{"formula": "FeMoO4Zn", "sg": "No. 74", "xc": "r²SCAN+U", "total magnetic moment per atom [μ_B/atom]": 0.00}
{"formula": "Mg2Tb Laves phase", "xc": "PBE", "remark": "4f moments left out", "total magnetic moment per atom [μ_B/atom]": 0.00}
{"formula": "KIF4", "sg": "I4/mcm", "xc": "PBE", "total magnetic moment per atom [μ_B/atom]": 0.00}
{"formula": "Cr2TiO4", "sg": "Fd-3m", "xc": "r²SCAN+U", "total magnetic moment per atom [μ_B/atom]": 1.14}
{"formula": "CrFeLi2O4", "sg": "No. 119", "xc": "r²SCAN+U", "total magnetic moment per atom [μ_B/atom]": 0.00}
{"formula": "NaSnPS", "sg": "I212121", "xc": "r²SCAN+rVV10", "total magnetic moment per atom [μ_B/atom]": 0.00}
{"formula": "Co7Fe5Ti4", "sg": "No. 215", "xc": "r2SCAN", "total magnetic moment per atom [μ_B/atom]": 1.39}
{"formula": "Ge3Os2Ta3V", "sg": "No. 38", "xc": "r2SCAN", "total magnetic moment per atom [μ_B/atom]": 0.00}
{"formula": "Sb2O3", "sg": "P3", "xc": "PBE", "total magnetic moment per atom [μ_B/atom]": 0.00}
{"formula": "Ba2Li3N4Nb", "sg": "No. 15", "xc": "r²SCANh", "total magnetic moment per atom [μ_B/atom]": 0.00}
{"formula": "CoHMnO4", "sg": "No. 10", "xc": "PBE", "total magnetic moment per atom [μ_B/atom]": 0.00}
{"formula": "BBe7P3", "sg": "No. 160", "xc": "r²SCAN+rVV10", "total magnetic moment per atom [μ_B/atom]": 0.00}
{"formula": "Au3K2RbSb2", "sg": "No. 166", "xc": "r²SCAN+rVV10", "total magnetic moment per atom [μ_B/atom]": 0.00}
{"formula": "HoNbO6Sr2", "sg": "No. 87", "xc": "r2SCAN", "remark": "4f moments left out", "total magnetic moment per atom [μ_B/atom]": 0.00}
{"formula": "BrClCu2", "sg": "No. 129", "xc": "r²SCAN+rVV10", "total magnetic moment per atom [μ_B/atom]": 0.00}
{"formula": "CrP2Si", "sg": "No. 5", "xc": "r2SCAN", "total magnetic moment per atom [μ_B/atom]": 0.00}
{"formula": "BaNa2Te4V", "sg": "No. 114", "xc": "r2SCAN", "total magnetic moment per atom [μ_B/atom]": 0.12}
{"formula": "CdCsSb", "sg": "No. 194", "xc": "r2SCAN", "total magnetic moment per atom [μ_B/atom]": 0.00}
{"formula": "α-cesium antimony chloride", "sg": "No. 164", "xc": "PBE", "total magnetic moment per atom [μ_B/atom]": 0.00}
{"formula": "GeO6Si2", "sg": "No. 15", "xc": "PBE", "total magnetic moment per atom [μ_B/atom]": 0.00}
{"formula": "Br3RhTe6", "sg": "No. 167", "xc": "PBE", "total magnetic moment per atom [μ_B/atom]": 0.00}
{"formula": "LiMnO(PO4)", "sg": "P-1", "xc": "r²SCAN+U", "total magnetic moment per atom [μ_B/atom]": 0.00}
{"formula": "MgPdGa2", "sg": "Cmcm", "xc": "r2SCAN", "total magnetic moment per atom [μ_B/atom]": 0.00}
{"formula": "CsLaCd3Te5", "sg": "R3m", "xc": "r2SCAN", "total magnetic moment per atom [μ_B/atom]": 0.00}